Simulation summary

Compound & System & Theory & Remark & Base-10 logarithm of the unimolecular rate constant from the adsorbed state in s⁻¹ at 250 °C \\
\hline
bare copper(111) & reaction Ru(EtCp)2 → Ru(EtCp)* + EtCp* (Ru(EtCp)2 = bis(ethylcyclopentadienyl)ruthenium) at a full inhibitor layer of butylsilane (bound by SiH3(nBu) → SiC4H11* + ½ H2; 6.1 per nm²), at a gas pressure of 10 Pa, in a 1.48 nm² simulation cell & transition-state theory on optB88-vdW//r²SCAN+rVV10 & not checked against measurements; a surface atom is drawn up, over an unknown barrier; from a constrained structure, not a true saddle; its electronic state is in doubt; with estimated vibrations & -33.3 \\
OH-terminated amorphous HfO$_{2}$ (6.7 groups/nm²) bearing Ru(dmbd)(CO)$_{2}$* formed from Ru(dmbd)(CO)$_{3}$ by CO elimination & reaction Ru(dmbd)(CO)2* + H2 → RuH(CO)2(dmbd·H)*, at a gas pressure of 10 Pa, in a 1.19 nm² simulation cell & transition-state theory on optB88-vdW//r²SCAN+rVV10 & not checked against measurements; one patch of a glass that a learned potential made; the precursor's own reaction is doubtful & -3.8 \\
amorphous SiO2 with 4.1 OH per nm² & reaction O-[C3H9Si]* + Cu(hfac)2 → O-Cu(hfac)* + [C3H9Si]hfac (Cu(hfac)2 = bis(hexafluoroacetylacetonato)copper) at a full inhibitor layer of (dimethylamino)trimethylsilane (bound by SiMe3(NMe2) + H* → SiC3H9* + C2H7N; 2.8 per nm²), 1.45 nm² cell, gas at 10 Pa & transition-state theory on rev-vdW-DF2//r²SCAN+rVV10 & not checked against measurements; crowded by its periodic images; one patch of a glass that a learned potential made; the slab has a lower form; with estimated vibrations & -13.3 \\
bare ruthenium(0001) & reaction [C4H9S]* + Ru(acac)3 → acac* + [C4H9S]Ru(acac)2 (Ru(acac)3 = tris(acetylacetonato)ruthenium) at a full inhibitor layer of butanethiol (bound by BuSH → C4H9S* + ½ H2; 5.7 per nm²), at a gas pressure of 10 Pa, in a 1.57 nm² simulation cell & transition-state theory on optB88-vdW//r²SCAN+rVV10 & not checked against measurements; a surface atom is drawn up, over an unknown barrier; an inhibitor lifts off the surface, over an unknown barrier; from a constrained structure, not a true saddle; includes a rearrangement of the surface; its electronic state is in doubt; the top may be a constrained point on the way into the layer; with estimated vibrations & -58.3 \\
bare tungsten(110) & reaction [C6H5N]H* + Mo(NMe2)4 → [C6H5N]Mo(NMe2)3* + HNMe2 (Mo(NMe2)4 = tetrakis(dimethylamido)molybdenum) at a full inhibitor layer of aniline (bound by aniline → C6H6N* + ½ H2; 2.7 per nm²), less one molecule per cell,, at a gas pressure of 10 Pa, in a 1.48 nm² simulation cell & transition-state theory on rev-vdW-DF2//r²SCAN+rVV10 & not checked against measurements; its electronic state is in doubt; with estimated vibrations & -0.9 \\
bare TiN(100) & reaction Mo(cht)(CO)3 → C10H7MoO3* + H* (by C-H scission, on the surface's metal atoms; Mo(cht)(CO)3 = tricarbonyl(cycloheptatriene)molybdenum) at a full inhibitor layer of bis(dimethylamino)dimethylsilane (bound by SiMe2(NMe2)2 → SiC4H12N* + C2H6N*; 1.1 per nm²), less one molecule per cell,, 1.78 nm² cell, gas at 10 Pa & transition-state theory on rev-vdW-DF2//r²SCAN+rVV10 & not checked against measurements; with estimated vibrations & -0.2 \\